Computed values

rev-vdW-DF2 run on Rh(acac) adsorbed on Rh(100), acac: acetylacetonate (remark: this method missed its lab check) finished: formation energy relative to Rh(s), CH4(g), H2O(g) and H2(g) = 4.46 eV
RPBE//rev-vdW-DF2 run on CpM(cyclo[CCH2CH2CHCHCH2CH2CH]) with M = Ir on Ir(100) (remark: the same calculation in rev-vdW-DF2 missed its lab check; an adsorbate's ring lies on the surface, and has nearly left its metal) finished: ΔE_f (vs. Ir(s), CH4(g), H2(g)) = 14.66 eV